DFT results

crystal & case & theory & remark & result \\
\hline
amorphous InGaZnO4 & O atom (bonded to 1 Ga and 2 Zn; to 1 Ga and 3 Zn without the defect; 2.68 Å from the defect) at an O vacancy (charge +2; the missing O was bonded to 1 Ga and 2 Zn; nearest metals Zn at 2.6 Å, Zn at 2.8 Å, Zn at 2.9 Å, Ga at 2.9 Å and Ga at 3.5 Å) & LAK on r2SCAN geometries & such values missed their lab check; a learned potential made the glass & electric quadrupole coupling constant C_Q of the O-17 nucleus 4.18 MHz \\
amorphous indium gallium zinc oxide with an atomic ratio of In:Ga:Zn = 1:3:2 & O atom (bonded to 1 In, 1 Ga and 1 Zn; 3.21 Å from the defect) at interstitial H (charge -1; as H on metal; nearest metals In at 1.7 Å, Zn at 1.9 Å, Ga at 2.3 Å, Ga at 2.9 Å and In at 3.3 Å) & HSE06 on r2SCAN geometries & such values missed their lab check; a learned potential made the glass; usually not the lowest form at this charge & electric quadrupole coupling constant C_Q of the O-17 nucleus 4.65 MHz \\
amorphous indium gallium zinc oxide with an atomic ratio of In:Ga:Zn = 2:1:1 & O atom (bonded to 1 In, 1 Ga and 1 Zn; 3.45 Å from the defect) at interstitial H (charge -1; as H on metal; nearest metals Ga at 1.9 Å, In at 2.0 Å, Zn at 2.5 Å, In at 3.0 Å and In at 3.1 Å) & LAK on r2SCAN geometries & such values missed their lab check; a learned potential made the glass; usually not the lowest form at this charge & electric quadrupole coupling constant C_Q of the O-17 nucleus 3.86 MHz \\
amorphous indium gallium zinc oxide with an atomic ratio of In:Ga:Zn = 10:1:1 & O atom (bonded to 4 In; 3.85 Å from the defect) at interstitial H (charge -1; as a hydroxyl; nearest metals In at 2.6 Å, Ga at 2.7 Å, In at 2.7 Å, In at 3.1 Å and Zn at 3.2 Å) & HSE06 on r2SCAN geometries & such values missed their lab check; a learned potential made the glass; metals trap two of the electrons, and in HSE06 such forms are almost never as stable as charge +1; includes a lasting rearrangement of the glass & electric quadrupole coupling constant C_Q of the O-17 nucleus -1.85 MHz \\
amorphous In₂O₃ & O atom (bonded to 4 In; 3.77 Å from the defect) at an O vacancy holding two H (charge +2; as one H on metal and a hydroxyl; the missing O was bonded to 4 In; nearest metals In at 1.9 Å, In at 2.2 Å, In at 2.3 Å, In at 2.5 Å and In at 3.7 Å) & LAK on r2SCAN geometries & such values missed their lab check; a learned potential made the glass & electric quadrupole coupling constant C_Q of the O-17 nucleus -2.72 MHz \\
amorphous indium gallium zinc oxide with an atomic ratio of In:Ga:Zn = 5:1:6 & O atom (bonded to 1 In and 3 Zn; 3.43 Å from the defect) at an O vacancy (charge 0; the missing O was bonded to 1 In, 1 Ga and 2 Zn; nearest metals Ga at 1.7 Å, In at 1.8 Å, Zn at 1.9 Å, Zn at 2.8 Å and Zn at 2.9 Å) & DFT-r2SCAN & such values missed their lab check; a learned potential made the glass; the sign means little, as η is near 1 & electric quadrupole coupling constant C_Q of the O-17 nucleus 3.43 MHz; EFG asymmetry parameter η 1 \\
In-Zn-O in the amorphous phase (In:Zn at. ratio 2:1) & O atom (bonded to 4 In; 2.70 Å from the defect) at interstitial H (charge -1; as H on metal; nearest metals In at 1.8 Å, In at 1.9 Å, Zn at 2.9 Å, In at 3.0 Å and Zn at 3.4 Å) & HSE06 on r2SCAN geometries & such values missed their lab check; a learned potential made the glass; usually not the lowest form at this charge & electric quadrupole coupling constant C_Q of the O-17 nucleus 0.37 MHz \\
In-Ga-O in the amorphous phase (In:Ga at. ratio 1:1) & O atom (bonded to 2 In and 2 Ga; 3.73 Å from the defect) at interstitial H (charge +1; as a hydroxyl; nearest metals In at 2.6 Å, In at 2.7 Å, In at 2.7 Å, In at 3.0 Å and Ga at 3.0 Å) & DFT-r2SCAN & such values missed their lab check; a learned potential made the glass; includes a lasting rearrangement of the glass & electric quadrupole coupling constant C_Q of the O-17 nucleus 2.66 MHz; EFG asymmetry parameter η 0.55 \\
amorphous indium gallium zinc oxide with an atomic ratio of In:Ga:Zn = 1:2:1 & O atom (bonded to 1 In and 2 Ga; 3.07 Å from the defect) at an O vacancy holding two H (charge +2; as one H on metal and a hydroxyl; the missing O was bonded to 1 In, 2 Ga and 1 Zn; nearest metals Zn at 1.8 Å, In at 2.0 Å, Ga at 2.4 Å, Ga at 2.8 Å and Ga at 3.2 Å) & LAK on r2SCAN geometries & such values missed their lab check; a learned potential made the glass; includes a lasting rearrangement of the glass & electric quadrupole coupling constant C_Q of the O-17 nucleus 5.35 MHz \\
amorphous In-Ga-Zn oxide (In:Ga:Zn = 1:1:4) & O atom (bonded to 1 In, 1 Ga and 1 Zn; 3.50 Å from the defect) at an O vacancy (charge 0; the missing O was bonded to 4 Zn; nearest metals Zn at 1.5 Å, Zn at 1.8 Å, Zn at 1.9 Å, Zn at 2.8 Å and Zn at 3.3 Å) & HSE06 on r2SCAN geometries & such values missed their lab check; a learned potential made the glass; the sign means little, as η is near 1 & electric quadrupole coupling constant C_Q of the O-17 nucleus -4.41 MHz \\
amorphous In-Ga-Zn oxide (In:Ga:Zn = 3:1:2) & O atom (bonded to 2 In and 1 Ga; 3.72 Å from the defect) at interstitial H (charge -1; as H on metal; nearest metals Zn at 1.7 Å, In at 2.0 Å, Ga at 2.9 Å, Zn at 2.9 Å and Zn at 3.2 Å) & DFT-r2SCAN & such values missed their lab check; a learned potential made the glass; usually not the lowest form at this charge & electric quadrupole coupling constant C_Q of the O-17 nucleus 5.00 MHz; EFG asymmetry parameter η 0.45 \\
amorphous indium gallium zinc oxide with an atomic ratio of In:Ga:Zn = 2:2:1 & O atom (bonded to 1 In, 2 Ga and 1 Zn; 2.52 Å from the defect) at interstitial H (charge +1; as a hydroxyl; nearest metals Ga at 2.4 Å, In at 2.5 Å, Ga at 2.5 Å, Zn at 2.6 Å and Ga at 2.9 Å) & HSE06 on r2SCAN geometries & such values missed their lab check; a learned potential made the glass & electric quadrupole coupling constant C_Q of the O-17 nucleus -3.31 MHz \\
In-Zn-O in the amorphous phase (In:Zn at. ratio 5:1) & O atom (bonded to 3 In and 1 Zn; 2.79 Å from the defect) at an O vacancy holding two H (charge 0; as two H on metals; the missing O was bonded to 3 In; nearest metals In at 2.0 Å, In at 2.1 Å, In at 2.3 Å, In at 2.8 Å and In at 3.3 Å) & HSE06 on r2SCAN geometries & such values missed their lab check; a learned potential made the glass; the sign means little, as η is near 1 & electric quadrupole coupling constant C_Q of the O-17 nucleus -1.95 MHz \\
Ga-Zn-O in the amorphous phase (Ga:Zn at. ratio 1:1) & O atom (bonded to 1 Ga and 3 Zn; 2.96 Å from the defect) at an O vacancy holding one H (charge -1; as H on metal; the missing O was bonded to 2 Ga and 2 Zn; nearest metals Ga at 1.3 Å, Zn at 1.8 Å, Zn at 2.1 Å, Zn at 3.2 Å and Zn at 3.4 Å) & DFT-r2SCAN & such values missed their lab check; a learned potential made the glass; metals trap two of the electrons, and in HSE06 such forms are almost never as stable as charge +1 & electric quadrupole coupling constant C_Q of the O-17 nucleus 2.73 MHz; EFG asymmetry parameter η 0.41 \\
amorphous In-Ga-Zn oxide (In:Ga:Zn = 2:3:1) & O atom (bonded to 2 Ga at 1.77 to 1.78 Å), defect-free, quenched sample 1 & LAK on r2SCAN geometries & such values missed their lab check; a learned potential made the glass & electric quadrupole coupling constant C_Q of the O-17 nucleus -4.73 MHz \\
amorphous indium gallium zinc oxide with an atomic ratio of In:Ga:Zn = 1:1:2 & O atom (bonded to 4 Zn at 1.95 to 2.07 Å), pristine structure from quench run 6 & DFT-r2SCAN & such values missed their lab check; a learned potential made the glass & electric quadrupole coupling constant C_Q of the O-17 nucleus -2.67 MHz; EFG asymmetry parameter η 0.21 \\
amorphous In-Ga-Zn oxide (In:Ga:Zn = 4:2:3) & O atom (bonded to 2 In, 1 Ga and 1 Zn; 3.15 Å from the defect) at an O vacancy (charge +2; the missing O was bonded to 1 In, 1 Ga and 2 Zn; nearest metals Zn at 2.3 Å, Zn at 2.3 Å, Ga at 2.9 Å, Ga at 3.2 Å and In at 3.7 Å) & LAK on r2SCAN geometries & such values missed their lab check; a learned potential made the glass; includes a lasting rearrangement of the glass & electric quadrupole coupling constant C_Q of the O-17 nucleus -3.06 MHz \\
In-Ga-O in the amorphous phase (In:Ga at. ratio 1:2) & O atom (bonded to 1 In and 2 Ga; to 1 In and 3 Ga without the defect; 2.09 Å from the defect) at an O vacancy (charge +2; the missing O was bonded to 1 In and 2 Ga; nearest metals Ga at 2.1 Å, In at 2.1 Å, Ga at 2.2 Å, Ga at 2.6 Å and Ga at 3.4 Å) & HSE06 on r2SCAN geometries & such values missed their lab check; a learned potential made the glass; includes a lasting rearrangement of the glass & electric quadrupole coupling constant C_Q of the O-17 nucleus 5.91 MHz \\
amorphous In-Ga-Zn oxide (In:Ga:Zn = 2:1:2) & O atom (bonded to 2 In and 2 Ga at 1.96 to 2.34 Å), defect-free, quenched sample 4 & r2SCAN with semicore states & such values missed their lab check; a learned potential made the glass & electric quadrupole coupling constant C_Q of the O-17 nucleus 2.40 MHz \\
amorphous indium gallium zinc oxide with an atomic ratio of In:Ga:Zn = 2:1:3 & O atom (bonded to 1 In and 3 Zn at 1.91 to 2.20 Å), pristine structure from quench run 2 & DFT-r2SCAN & such values missed their lab check; a learned potential made the glass & electric quadrupole coupling constant C_Q of the O-17 nucleus 3.22 MHz; EFG asymmetry parameter η 0.52 \\